Calculated properties

Within hybrid DFT (HSE06), Ti6AsPO (Cm) is found to have an electronic DOS in a window of about ±0.4 eV centered on the Fermi energy of 0.458 states/eV per atom. The (010) surface of Pd4CuSn (C2/m) (4.3 Å film) was studied in DFT (r2SCAN) (remark: doubtful), where its electronic DOS in a window of about ±0.2 eV centered on the Fermi energy equals 0.556 states/eV per atom. Within DFT (r2SCAN), TiCu7Au2 (C2/m) (remark: doubtful) is found to have a ΔE_mix vs. C2/m TiAu9 and C2/m TiCu9 of -19.73 meV atom⁻¹. Mo substituting for Pt in PtTe (R-3m) (1 in 14) was studied in r2SCAN+rVV10, where its lattice parameter a equals 3.975 angstrom, its unit-cell parameter c equals 20.22 angstrom, its average distance from the dopant site to its 6 nearest neighbors equals 2.669 angstrom and its change in average atomic volume equals 0.507 %. a (100)-oriented AgVF6 surface (C2/m, monoclinic) (7.8 Å film) was studied in DFT-PBEsol, where its theoretical band-gap energy equals 1.13 eV. a (001)-oriented TiTaSn surface (I4/mmm, tetragonal) (7.3 Å film) was studied in rVV10, where its electronic DOS in a window of about ±0.2 eV centered on the Fermi energy equals 0.763 states/eV per atom. Ba2Au (I4/mcm, tetragonal) was studied in DFT-PBEsol, where its heat of formation equals -0.45 eV atom⁻¹. a (11-20)-oriented KYO2 surface (P63/mmc, hexagonal) (5.1 Å film) was studied in DFT-PBEsol, where its conduction band minimum below the vacuum level equals 1.26 eV. Within PET-MAD-S 1.6 (machine-learned potential), HfPdGa2 (Pnma, orthorhombic) is found to have a frequency of the lowest Γ-point optical mode (negative values denote imaginary frequencies) of 63.49 cm⁻¹. Within DFT-PBEsol, tin-site arsenic (As_{Sn}) in stannite-type CZTS (1 in 4) is found to have a ΔE_sub of 1.43 eV. A neutral hydrogen interstitial defect (H_{i}) in AlB6N7 (C2, monoclinic) (56-atom cell) was studied in hybrid DFT (HSE06), where its theoretical largest gap near EF equals 3.151 eV, its theoretical energy separation between the highest filled and lowest empty states equals 1.704 eV, its total spin moment per cell equals 1 μB and its largest local magnetic moment (spin contribution) equals 0.171 μB. Within rVV10, a two-dimensional structure of NiSe (nickel selenide) (R-3m, rhombohedral) (1 layer) is found to have an E_vac − EF of 4.83 eV. A neutral germanium vacancy defect (Vac_{Ge}) (site 2 of 8) in Sn3Ge4 (Cm, monoclinic) (42-atom cell, Sn-rich) was studied in DFT (r2SCAN), where its formation energy equals 1.71 eV. a (100)-oriented TaIrZn2 surface (I-4m2, tetragonal) (8.3 Å film) was studied in DFT-PBEsol, where its surface energy equals 2.15 J m-2. A neutral palladium vacancy defect (Vac_{Pd}) in Ca4PdAu2Ag (R-3m, rhombohedral) (32-atom cell) was studied in DFT (r2SCAN), where its electronic DOS in a window of about ±0.4 eV centered on the Fermi energy equals 0.569 states/eV per atom. Within hybrid DFT (HSE06), sulfur-site chlorine (Cl_{S}) in CsSnTe2S (P-1, triclinic) (1 in 6) is found to have a theoretical largest gap near EF of 0.609 eV and a theoretical energy separation between the highest filled and lowest empty states of 0.000 eV. Within vdW-DF2, the (010) surface of La2PdCu (Amm2) (3.9 Å film) (remark: doubtful: it includes the strain energy of another functional's geometry) is found to have a surface energy of 0.76 J m-2. Within DFT-PBEsol, a (10-10)-oriented La3RhPt2In3 surface (P-62m, hexagonal) (6.6 Å film) is found to have a surface energy of 1.23 J m-2. a (101)-oriented Y3CuZn2 surface (P4/mmm, tetragonal) (13.2 Å film) was studied in hybrid DFT (HSE06), where its E_vac − EF equals 3.52 eV. Silver-site lead (Pb_{Ag}) in AuAg2In (I4/mmm, tetragonal) (1 in 18) was studied in MS0, where its electronic DOS in a window of about ±0.4 eV centered on the Fermi energy equals 0.275 states/eV per atom. Within PET-OMat-S (machine-learned potential), NaPdO6I (P312, trigonal) is found to have a cell volume per atom of 13.7 Å³/atom. Within hybrid DFT (HSE06), a (001)-oriented IrAsTe surface (P213, cubic) (12.3 Å film) is found to have an average distance from each atom to its closest neighbor of 2.487 angstrom, a distance between the top and bottom atomic planes of the slab of 10.83 angstrom and a shortest interatomic contact of 2.383 angstrom. Within PBEsol+DMFT, a neutral rubidium vacancy defect (Vac_{Rb}) in Rb2MnHgCl6 (R-3, rhombohedral) (30-atom cell) (remark: not the ground state) is found to have a highest long-lived on-site d-electron moment in the paramagnetic (PM) phase of 4.777 μB and a maximum equal-time d-shell moment of 4.801 μB. Within DFT-PBEsol, thallium-site indium (In_{Tl}) in KTlO2 (R-3m, rhombohedral) (1 in 13) is found to have a ΔE_sub of -2.13 eV. Copper-site manganese (Mn_{Cu}) in chalcopyrite copper indium telluride (1 in 10) was studied in SOGGA11 (remark: doubtful: it includes the strain energy of another functional's geometry), where its ΔE_sub equals 0.43 eV. Within r2SCAN+rVV10, palladium-site gold (Au_{Pd}) (site 2 of 2) in HfFePd6 (P63/mmc, hexagonal) (1 in 24) (remark: doubtful: it includes the strain energy of another functional's geometry) is found to have a ΔE_sub of 0.27 eV. Antimony-site lead (Pb_{Sb}) (8-fold site) in YbMnSb2 (P4/nmm, tetragonal) (1 in 16) was studied in TPSS (remark: doubtful; 4f moments left out), where its total spin moment per cell equals 0.885 μB and its largest local magnetic moment (spin contribution) equals 3.620 μB. In4Ga3BP8 (P2, monoclinic) was studied in DFT (r2SCAN), where its lattice parameter a equals 5.541 angstrom, its b lattice parameter equals 11.18 angstrom and its unit-cell parameter c equals 5.566 angstrom. Within hybrid DFT (HSE06), thallium-site magnesium (Mg_{Tl}) in Fr2TlRhF6 (Fm-3m, cubic) (1 in 4) (remark: doubtful) is found to have a theoretical largest gap near EF of 1.508 eV. Cr3TeSe8 (P-3m1, trigonal) was studied in hybrid DFT (HSE06), where its largest local magnetic moment (spin contribution) equals 3.076 μB. Within DFT-PBEsol, VFePt2 (Pmmn, orthorhombic) (remark: doubtful) is found to have an incompressibility of 241 GPa. A neutral native hafnium interstitial (Hf_{i}) in Hf2ZrS4Se2 (P3m1, trigonal) (36-atom cell, from the pure elements) was studied in rVV10, where its formation energy equals -1.33 eV.